First-principles data

* rock-salt SrO [Fm-3m]: HSE06@PBE computed smallest direct gap 5.112 eV [experiment: smallest direct gap = 5.79 eV (NaCl structure, 2 K, at X)]
* AlCu2GaO4 [P-3m1], +3% biaxial strain in the (0001) plane: r²SCAN V/N 10.9 A^3/atom
* CdS2Zn [Cm], +1.8% shear strain between [100] and [010]: RPBE computed Eg 1.71 eV
* half-Heusler TiPtGe [F-43m], +0.8% uniaxial strain along [001]: PBE (remark: without LO-TO splitting) ω_max(Γ) 236 cm^-1